First-principles data

## GaN, complex formed by Ca substituting for Ga and Sc substituting for Ga, charge +1, spin 1, about Cs symmetry, nucleus: N with 3 Ga at 1.96 to 1.99 Å and 1 Ca at 2.25 Å, with the most spin, mean of 2 alike
HSE06 results
¹⁴N A-tensor eigenvalue of smallest magnitude: -3.95 MHz
¹⁴N A-tensor eigenvalue of intermediate magnitude: -3.97 MHz
A(¹⁴N) principal value (largest in magnitude): 49.2 MHz
core-polarization contribution to the ¹⁴N isotropic hyperfine coupling constant: -18.0 MHz

## wurtzite AlN [P63mc], Cd on Al's site, charge 0, spin 1/2, about C3v symmetry, nucleus: N with 4 Al at 1.89 Å, 2.87 Å from the atom with the most spin, mean of 3 alike
HSE06 results
¹⁴N A-tensor eigenvalue of smallest magnitude: 0.28 MHz
¹⁴N A-tensor eigenvalue of intermediate magnitude: 0.32 MHz
A(¹⁴N) principal value (largest in magnitude): 7.85 MHz
core-polarization contribution to the ¹⁴N isotropic hyperfine coupling constant: -2.40 MHz